| Formula | Space group | Method | Remark | Result |
|---|---|---|---|---|
| NbFeNi<sub>2</sub> | I4/mmm | PET-OMat-S (machine-learned potential) | - | elastic constant C44 115.6 GPa; Poisson's ratio (Hill average) 0.275; longitudinal speed of sound in a polycrystal 5.576 km/s; transverse speed of sound in a polycrystal 3.109 km/s; elastic Debye temperature 442.1 K |
| Y<sub>3</sub>NiCu<sub>2</sub>Al<sub>3</sub> | P-62m | PET-OMat-S (machine-learned potential) | - | elastic constant C44 55.40 GPa; Poisson's ratio (Hill average) 0.334; longitudinal speed of sound in a polycrystal 4.849 km/s; transverse speed of sound in a polycrystal 2.422 km/s; elastic Debye temperature 303.7 K |
| YRh<sub>2</sub>As<sub>2</sub> | P4/nmm | PET-MAD-S 1.6 (machine-learned potential) | - | elastic constant C44 39.89 GPa; Poisson's ratio (Hill average) 0.405; longitudinal speed of sound in a polycrystal 4.698 km/s; transverse speed of sound in a polycrystal 1.877 km/s; elastic Debye temperature 243.6 K |
| NaAg<sub>2</sub>Cl<sub>3</sub> | I4/mmm | PET-OMat-S+D3(BJ) (machine-learned potential) | - | elastic constant C44 8.18 GPa; Poisson's ratio (Hill average) 0.374; longitudinal speed of sound in a polycrystal 3.583 km/s; transverse speed of sound in a polycrystal 1.605 km/s; elastic Debye temperature 195.2 K |
| TiPd2Zn | I4/mmm | DFT-HSE06 | - | elastic constant C44 87.04 GPa; Poisson's ratio (Hill average) 0.331 |
| Mg<sub>2</sub>BiN | R-3m | PET-MAD-S 1.6 (machine-learned potential) | - | elastic constant C44 1.56 GPa; Poisson's ratio (Hill average) 0.359 |
| SrCaCu<sub>2</sub>P<sub>2</sub> | P-3m1 | PET-MAD-S 1.6 (machine-learned potential) | - | elastic constant C44 43.60 GPa; Poisson's ratio (Hill average) 0.214; longitudinal speed of sound in a polycrystal 5.493 km/s; transverse speed of sound in a polycrystal 3.311 km/s; elastic Debye temperature 405.2 K |
| Sn<sub>3</sub>Si<sub>2</sub> | R3m | PET-OMAD-S (machine-learned potential) | - | elastic constant C44 21.27 GPa; highest zone-centre vibration of the computed cell 429.8 cm⁻¹; Poisson's ratio (Hill average) 0.301; Vickers hardness (empirical estimate) 3.671 GPa; longitudinal speed of sound in a polycrystal 4.203 km/s; transverse speed of sound in a polycrystal 2.244 km/s |
| RhTeBr | P3m1 | PET-OMat-S+D3(BJ) (machine-learned potential) | - | elastic constant C44 13.42 GPa; Poisson's ratio (Hill average) 0.306 |
| MgMn2Rh3 | P4/mmm | MACE-MPA-0 (machine-learned potential) | - | elastic constant C44 90.57 GPa; Poisson's ratio (Hill average) 0.294; longitudinal speed of sound in a polycrystal 5.445 km/s; transverse speed of sound in a polycrystal 2.939 km/s; elastic Debye temperature 400.9 K |
| SrIrSi | P4/nmm | MACE-MPA-0 (machine-learned potential) | doubtful: it relaxed to a cell whose proportions differ from the given one's by over 8% | elastic constant C44 33.21 GPa; Poisson's ratio (Hill average) 0.156; longitudinal speed of sound in a polycrystal 3.436 km/s; transverse speed of sound in a polycrystal 2.194 km/s; elastic Debye temperature 251.2 K |
| Sr3Zn2Ga | P-3m1 | MACE-MPA-0 (machine-learned potential) | - | elastic constant C44 19.83 GPa; highest zone-centre vibration of the computed cell 117.8 cm⁻¹; Poisson's ratio (Hill average) 0.201; longitudinal speed of sound in a polycrystal 3.648 km/s; transverse speed of sound in a polycrystal 2.231 km/s; elastic Debye temperature 235.4 K |
| PtPdAgGa | P4mm | PET-OMAD-S (machine-learned potential) | - | elastic constant C44 68.98 GPa; Poisson's ratio (Hill average) 0.347 |
| Pd<sub>3</sub>Cu<sub>2</sub> | I4/mmm | EAM (force field) | - | elastic constant C44 72.90 GPa; Poisson's ratio (Hill average) 0.371; longitudinal speed of sound in a polycrystal 4.492 km/s; transverse speed of sound in a polycrystal 2.034 km/s; elastic Debye temperature 285.2 K |
| Ti<sub>4</sub>VN<sub>4</sub> | I4/m | SevenNet-l3i5 (machine-learned potential) | - | elastic constant C44 108.4 GPa; Poisson's ratio (Hill average) 0.278; longitudinal speed of sound in a polycrystal 8.753 km/s; transverse speed of sound in a polycrystal 4.851 km/s; elastic Debye temperature 737.5 K |
| HfMnAu<sub>4</sub> | P4/mmm | SevenNet-0 (machine-learned potential) | - | elastic constant C44 28.36 GPa; Poisson's ratio (Hill average) 0.427 |